SCAN+rVV10 run on In3Se4, Pb substituting for In (6-fold site) in a sheet, 1 in 12 (remark: doubtful: it includes the strain energy of another functional's geometry) finished: substitution energy = 0.33 eV
HSE run on trirutile magnesium tantalate, Fe substituting for Mg, sublattice concentration 1/4 finished: calculated gap between filled and empty levels = 2.516 eV, net spin moment of the cell = 4 μB, largest spin moment on one atom = 3.603 μB
PET-OMAD-S (machine-learned potential) run on SrCaNH (Imma) finished: formation energy = -0.78 eV/atom
r²SCAN run on Ir8Cu (I4/mmm) finished: volume = 14.0 Å³/atom
MVS run on Ta2WC3 (I4/mmm), (110) surface plane, slab thickness = 8.8 Å finished: density of states within about 0.2 eV of the Fermi level = 0.404 states/eV per atom
GGA-PBEsol run on Sc2Pt4AlGe (Amm2), neutral Al-on-Pt antisite (next to 1 Al, 2 Ge, 4 Pt and 4 Sc), 24-atom cell, from the pure elements finished: formation energy = 1.01 eV
HSE12s run on TiNi4 (I4/m), (110) surface, 11.9 Å film finished: work function = 3.98 eV
HSE run on MnFeAl2 (Fm-3m), (110) surface plane, slab thickness = 4.1 Å finished: density of states within about 0.2 eV of the Fermi level = 0.303 states/eV per atom, spin polarisation near the Fermi level = -13.69 %, largest spin moment on one atom = 3.837 μB